Calculated properties

- alpha-cristobalite SiO₂ (101) surface carrying 4.9 × 10¹⁴ single silanols/cm², band of the O-H stretch of weakly hydrogen-bonded OH bonded to Si (the higher in wavenumber of 2 such; 2 modes per cell) at the reacting site before the step O-SiMe3* + AlCl3 → O-AlCl2* + SiMe3Cl (earlier: SiMe3(NMe2) binds at O-H and loses NMe2 as HNMe2), cell covering 1.6 square nanometres: rev-vdW-DF2 mean length of the stretching bonds 0.977 Å